DFT results

When InRb₂CsBr₃Cl (Pm) is calculated with SCAN+rVV10, the electron effective mass is 0.69 m0. We ran rev-vdW-DF2 on BaRh2O6 (P-31m) and found that its volume per atom is 15 Å3/atom.